Compound & Symmetry & Functional & Remark & Result & experiment \\
\hline
GdLa2O3 & #164 & HSE06 & the magnetic order is undecided & largest local moment 6.93 μ_B; magnetic polarization J 0.00 T; E(lowest non-FM order) − E(FM) -5 meV per magnetic atom & - \\
Rh4CeB4 & #137 & r2SCAN & - & largest local moment 0.58 μ_B; magnetic polarization J 0.00 T; abs(P(E_F)) 0.00 %; E(lowest non-FM order) − E(FM) -14 meV per magnetic atom & - \\
MnN2O6 & #205 & r2SCAN & - & largest local moment 4.28 μ_B; magnetic polarization J 0.00 T; E(lowest non-FM order) − E(FM) -1 meV per magnetic atom & - \\
RhZnNa2O4 & #10 & HSE06 & the magnetic order is undecided & largest local moment 0.56 μ_B; magnetic polarization J 0.14 T; E(lowest non-FM order) − E(FM) 0.0 meV per magnetic atom & - \\
Mg8Hg3RhS12 & P1 & r2SCAN & - & largest local moment 1.71 μ_B; magnetic polarization J 0.00 T; E(lowest non-FM order) − E(FM) -12 meV per magnetic atom & - \\
Pd7Fe & #139 & r2SCAN & - & largest local moment 3.58 μ_B; magnetic polarization J 0.57 T; abs(P(E_F)) 59 %; E(lowest non-FM order) − E(FM) 47 meV per magnetic atom & - \\
Fe13Sb3 & #221 & r2SCAN & - & largest local moment 2.95 μ_B; magnetic polarization J 1.88 T; abs(P(E_F)) 58 %; E(lowest non-FM order) − E(FM) 94 meV per magnetic atom & - \\
orthorhombic TcSrO3 & - & r2SCAN & - & largest local moment 1.49 μ_B; magnetic polarization J 0.00 T; E(lowest non-FM order) − E(FM) -349 meV per magnetic atom & ordered moment 2.13 μB (orthorhombic perovskite, for Tc, 4 K) \\